Simulation summary

Ca2P4SnZr [P2/m, no. 10] by r2SCAN => avg. distance from P to its 6 NNs 2.809 angstrom
La5P4Sb [C2/m] by PBEsol => avg. distance from P to its 6 NNs 3.007 angstrom
As5Hf2PY4 [Cm, no. 8] by r2SCAN => avg. distance from P to its 6 NNs 2.755 angstrom, avg. distance from As to its 6 NNs 2.832 angstrom